DFT results

Formula, Symmetry, Theory, Formation energy [eV atom⁻¹]
niobium oxide dibromide, Cm, rev-vdW-DF2, -1.63
Tl3(BH4)Br2, Cmcm, r2SCAN+rVV10, -0.42
1T-tantalum diselenide, P-3m1, r²SCAN, -0.91
In₂GeP₂, R3m, r²SCAN, -0.28
Ba₂AuHgSb₂, P-6m2, r2SCAN+rVV10, -0.90
In₄SnSe₄, Pa-3, r2SCAN+rVV10, -0.60
RhTe2, Pa-3, r²SCAN, -0.43
yttrium platinum antimonide, P6₃mc, r²SCAN, -1.24